Th3Ge2 in P4/mbm, #127 by r2SCAN, from the Fermi surface => average plasma frequency 3.06 eV
Zn3Al in R-3m, #166 by r2SCAN, from the Fermi surface => average plasma frequency 10.00 eV
TlBi2Te3 in P-3m1 by r2SCAN+rVV10, from the Fermi surface => average plasma frequency 3.88 eV
PaOs2 in P63/mmc, #194 by r2SCAN, from the Fermi surface => average plasma frequency 3.33 eV